DFT results

Zn2NiPd [Pmmm], +3.6% [100]/[001] shear strain by PET-OMat-S (machine-learned potential) (remark: without LO-TO splitting) => ω_max(Γ) 223 cm-1
ordered Sn0.5Ge0.5O2 [Cmmm], -3% uniaxial deformation along [001] by PET-MAD-S 1.6 (machine-learned potential) => V/N 10.6 Å³ per atom
ordered Ge0.75Sn0.25 [P-4m2], biaxial ε_∥ = -2%, (100) plane by GFN1-xTB (tight binding) => E_strain 6.797 meV atom⁻¹, half-trace of the in-plane stress tensor (compression negative) -1.859 GPa
ordered Sc0.25Al0.75N [P3m1] by GW (G₀W₀@PBE) => calculated minimum vertical band gap 4.430 eV
NbLuO2 [R-3m] by revPBE => calculated energy band gap 0.00 eV
WTaSi4 [C2/m], -3% uniaxial deformation along [100] by DFT (PBE) => V/N 13.9 Å³ per atom
GaKF4 [I-4m2] by r2SCAN meta-GGA => ΔE_f -2.89 eV per atom
SnZrPb2O6 [Amm2] by DFT (PBEsol) (remark: without LO-TO splitting) => ω_max(Γ) 719 cm-1
β-tridymite SiO2 [P63/mmc], at p = 6 GPa by r2SCAN meta-GGA (remark: doubtful) => hole effective mass (harmonic mean over directions) 1.438 m0
hexagonal MoP, [0001] axis strained by -2.4%, remaining dimensions unchanged by DFT-LDA => DOS within ~0.2 eV of E_F 0.387 states/eV per atom, average Fermi velocity 6.288 10⁵ m/s, E_strain 14.37 meV atom⁻¹, uniaxial stress (tension positive) -13.76 GPa
HfSiC2 [R3m] by SevenNet-l3i5+D3(BJ) (machine-learned potential) => V/N 13.1 Å³ per atom
Bi2MnSr [I-4m2], +0.75% uniaxial deformation along [110] by r2SCAN meta-GGA (remark: doubtful: the gap is so narrow that the bands may be crossed or inverted) => calculated minimum vertical band gap 0.394 eV
TlInV2O6 [R-3], R-3 order with 0% unlike pairs by DFT (PBE) => V/N 24.8 Å³ per atom
GaScS3 [P3m1], at p = 0.5 GPa by HSEsol => calculated energy band gap 2.30 eV
GaIn2NAs2 [P3m1] by DFT (PBEsol) => lowest zone-center optical phonon frequency (negative if imaginary) 35.86 cm-1
GaIn2ScO6 [R3], biaxial ε_∥ = +1%, (0001) plane by r2SCAN meta-GGA => hole effective mass (harmonic mean over directions) 1.726 m0